Simulation summary

compound & space group & case & functional & remark & result \\
\hline
HfO2 & Pca21 & W on Hf's site, in its lowest form at each charge & HSE06 & not checked against measurements & relaxation volume of the defect with charge +2, electron chemical potential at the VBM -3.8 Å³; relaxation volume (charge state +2, electron reservoir at the CBM) -0.9 Å³; strain derivative of the defect formation energy, dE_f/dε, for biaxial tension in the (001) plane, q = +2, E_F at the VBM 52 meV/%; dE_f/dε (uniaxial stress ∥ [100], tensile ε > 0, q = +2, E_F = E_VBM) -45 meV/% \\
Al2Ti & Cmmm & Al interstitial, near-⟨001⟩ Al-Al dumbbell on the Al sublattice, a axis shorter than b & r2SCAN & - & relaxation volume V_rel calculated with a supercell of 96 lattice sites 23.4 Å³ \\
β-Ga2O3 & - & O interstitial paired with a Si atom occupying a Ga lattice site, minimum-energy configuration at every charge state & r2SCAN & not checked against measurements & relaxation volume of the defect with charge -1, electron chemical potential at the VBM 6.4 Å³; relaxation volume (charge state -1, electron reservoir at the CBM) -0.9 Å³; strain derivative of the defect formation energy, dE_f/dε, for biaxial tension in the (001) plane, q = -1, E_F at the VBM -109 meV/%; dE_f/dε (uniaxial stress ∥ [100], tensile ε > 0, q = -1, E_F = E_VBM) -3 meV/% \\
NiSi & Pnma & He at a vacancy trap on the Si sublattice, He with 6 Ni and 4 Si neighbors & r2SCAN & rough, from a coarse k-mesh & trace of the relaxation volume tensor -0.2 Å³ \\
Si & Fd-3m & substitutional Sb on the Si site at the (111) extrinsic stacking fault, 0 charge state, its own carrier present, heavy-doping regime & r²SCAN (VASP) & - & defect relaxation volume away from the fault, in the bulk-like region 9.6 Å³ \\
CaF2 & Fm-3m & Cu on Ca's site next to a vacancy of Ca, in the lowest form on its migration path & PBEsol & a rival form or path lies close; not checked against measurements & relaxation volume of the defect with charge -2, electron chemical potential at the VBM 12.9 Å³; relaxation volume (charge state -2, electron reservoir at the CBM) -8.7 Å³ \\
HfAl & Cmcm & Hf interstitial, with one Al atom displaced off-site & r2SCAN & may depend on the cell's size & relaxation volume V_rel calculated with a supercell of 192 lattice sites 29.2 Å³; shortest defect–Al distance 2.76 angstrom \\
Ge-I & - & interstitial Li, ground-state configuration along the migration path & PBEsol & the same calculation in r2SCAN missed its lab check & relaxation volume of the defect with charge +1, electron chemical potential at the VBM 9.0 Å³; relaxation volume (charge state +1, electron reservoir at the CBM) 16.0 Å³ \\
CsCl-type RuAl & - & Rh atom occupying an Al lattice site & PBEsol & not checked against measurements & trace of the relaxation volume tensor 1.7 Å³; biaxial strain coefficient of the formation energy, (001) plane, tensile strain positive -24 meV/%; dE_f/dε (uniaxial stress ∥ [100], tensile ε > 0) -8 meV/% \\
B20 CoSi & P213 & Mo atom occupying a Co lattice site & PBEsol & not checked against measurements & trace of the relaxation volume tensor 9.8 Å³; site-projected magnetic moment at the solute, μ_solute 0.0 μ_B; ΔM_tot (defective minus pristine cell) 0.0 μ_B; biaxial strain coefficient of the formation energy, (001) plane, tensile strain positive -180 meV/%; dE_f/dε (uniaxial stress ∥ [100], tensile ε > 0) -65 meV/% \\
rhombohedral LaAlO3 & R-3c & Cu on Al's site, in its lowest form at each charge & HSE06 & rough, as the host's stress is far from linear; not checked against measurements & relaxation volume of the defect with charge -1, electron chemical potential at the VBM 8.7 Å³; relaxation volume (charge state -1, electron reservoir at the CBM) 10.2 Å³ \\
beta-SiC & - & N atom occupying a C lattice site paired with a B atom occupying a C lattice site, minimum-energy configuration at every charge state & DD-r²SCAN & not checked against measurements & relaxation volume of the defect with charge +1, electron chemical potential at the VBM 1.9 Å³; relaxation volume (charge state +1, electron reservoir at the CBM) 1.6 Å³; lower bound over defect orientations of the formation energy change per unit tensile biaxial strain in the (001) plane, charge +1, Fermi level at VBM -64 meV/%; biaxial strain coefficient of the defect formation energy ((001) plane, tensile positive), highest value over all orientations, charge state +1, Fermi energy at the valence-band edge 14 meV/%; lowest slope of formation energy vs. tensile strain among defect orientations, uniaxial stress along [110], charge +1, Fermi level at the valence band maximum -35 meV/%; max. dE_f/dε over orientations (uniaxial stress ∥ [110], tensile ε > 0, q = +1, E_F = E_VBM) 50 meV/% \\
W & Im-3m & Mg on W's site next to a vacancy of W, in the lowest form on its migration path & r2SCAN & the same calculation in PBEsol missed its lab check & trace of the relaxation volume tensor -4.6 Å³ \\
LiAl & Fd-3m & Cl atom occupying a Li lattice site & r2SCAN & - & relaxation volume V_rel calculated with a supercell of 256 lattice sites 17.8 Å³; shortest defect–Li distance 2.41 angstrom; Bader charge of the Cl defect atom -1.09 e \\
zinc-blende SiGe & - & Ta atom occupying a Si lattice site, ordered alloy, ground-state structure in each charge state & HSE06 & not checked against measurements & relaxation volume of the defect with charge -1, electron chemical potential at the VBM 11.4 Å³; relaxation volume (charge state -1, electron reservoir at the CBM) 14.2 Å³; strain derivative of the defect formation energy, dE_f/dε, for biaxial tension in the (001) plane, q = -1, E_F at the VBM -78 meV/%; dE_f/dε (uniaxial stress ∥ [110], tensile ε > 0, q = -1, E_F = E_VBM) -38 meV/% \\
Al3Zr & Pm-3m & interstitial O & r2SCAN & - & relaxation volume V_rel calculated with a supercell of 216 lattice sites 11.4 Å³; shortest defect–Al distance 1.82 angstrom; Bader charge of the O defect atom -1.87 e \\
rutile SnO2 & P42/mnm & Ag atom occupying a Sn lattice site, minimum-energy configuration at every charge state & DD-r²SCAN & not checked against measurements & Ω_rel at q = 0 -1.2 Å³ \\
α-Al2O3 & - & Ge atom occupying an Al lattice site, minimum-energy configuration at every charge state & r2SCAN & not checked against measurements & relaxation volume of the defect with charge +1, electron chemical potential at the VBM 1.8 Å³; relaxation volume (charge state +1, electron reservoir at the CBM) 9.8 Å³; strain derivative of the defect formation energy, dE_f/dε, for biaxial tension in the (001) plane, q = +1, E_F at the VBM 35 meV/%; dE_f/dε (uniaxial stress ∥ [100], tensile ε > 0, q = +1, E_F = E_VBM) 12 meV/% \\
rock-salt MgO & - & Hg atom occupying a Mg lattice site, minimum-energy configuration at every charge state & HSE06 & not checked against measurements & Ω_rel at q = 0 12.1 Å³; slope of the defect formation energy versus biaxial strain in the (001) plane (tensile positive) for charge state 0 -172 meV/%; strain derivative of the defect formation energy under uniaxial tension along [110], charge state 0 -82 meV/% \\
wurtzite ZnO & P63mc & interstitial H paired with a Cu atom occupying a Zn lattice site, minimum-energy configuration at every charge state & DD-r²SCAN & not checked against measurements & Ω_rel at q = 0 6.2 Å³; slope of the defect formation energy versus biaxial strain in the (001) plane (tensile positive) for charge state 0 -108 meV/%; strain derivative of the defect formation energy for uniaxial stress along [100] (tensile strain positive), charge state 0, minimum over defect orientations -33 meV/%; highest slope of formation energy vs. tensile strain among defect orientations, uniaxial stress along [100], charge 0 -23 meV/% \\
C & Fd-3m & interstitial H paired with a vacancy, minimum-energy configuration at every charge state & HSE06 & - & Ω_rel at q = 0 2.4 Å³; (dE_f/dε_∥)_min over orientations, (001) biaxial strain, tension positive, q = 0 -169 meV/%; biaxial strain coefficient of the defect formation energy ((001) plane, tensile positive), highest value over all orientations, charge state 0 -104 meV/%; strain derivative of the defect formation energy for uniaxial stress along [110] (tensile strain positive), charge state 0, minimum over defect orientations -95 meV/%; highest slope of formation energy vs. tensile strain among defect orientations, uniaxial stress along [110], charge 0 -22 meV/% \\
Si2N2O & Cmc21 & interstitial La, ground-state configuration along the migration path & PBEsol & not checked against measurements & relaxation volume of the defect with charge +3, electron chemical potential at the VBM 4.8 Å³; relaxation volume (charge state +3, electron reservoir at the CBM) 35.9 Å³ \\
C-type Sc2O3 & - & F atom occupying an O lattice site, minimum-energy configuration at every charge state & HSE06 & not checked against measurements & Ω_rel at q = 0 3.8 Å³ \\
wurtzite AlN & - & Si atom occupying an Al lattice site paired with a C atom occupying a N lattice site, minimum-energy configuration at every charge state & HSE06 & the pair may not be bound; not checked against measurements & relaxation volume of the defect with charge +2, electron chemical potential at the VBM 2.2 Å³; relaxation volume (charge state +2, electron reservoir at the CBM) 16.2 Å³; strain derivative of the defect formation energy, dE_f/dε, for biaxial tension in the (001) plane, q = +2, E_F at the VBM 124 meV/%; lowest slope of formation energy vs. tensile strain among defect orientations, uniaxial stress along [100], charge +2, Fermi level at the valence band maximum 21 meV/%; max. dE_f/dε over orientations (uniaxial stress ∥ [100], tensile ε > 0, q = +2, E_F = E_VBM) 90 meV/% \\